Simulation summary

When the band of the C-C stretch of CH bonded to C and Si (one mode per cell) at the reacting site after the step C2H2(g) → C2H2* (at the two atoms of one dimer (bare Si and bare Si)) on otherwise H-covered Si(001)-2×1 (2.4 nm² cell) is calculated with r²SCAN+rVV10 (remark: the product may have lower forms), the mean length of the stretching bonds is 1.353 Å and the Cartesian force constant between the bond's two atoms (along the bond) is 45.5 eV/Å².

When the band of the symmetric C-H stretch of CH3 bonded to Si (8 modes per cell) on α-cristobalite SiO2(101) with 4.9 Si-CH3 per nm² (1.6 nm² cell) is calculated with r²SCAN+rVV10, the mean length of the stretching bonds is 1.093 Å and the Cartesian force constant between the bond's two atoms (along the bond) is 30.3 eV/Å².